formula  system  theory  remark  ε(+3/+1) − E_VBM, a-In₂O₃ [eV]
Ga_In with added H near the a-HfO₂/a-In₂O₃ interface  within non-crystalline In₂O₃, 3.1 Å from interface no. 1  HISS  one site in one model; the same calculation in HSE06 missed its lab check  1.96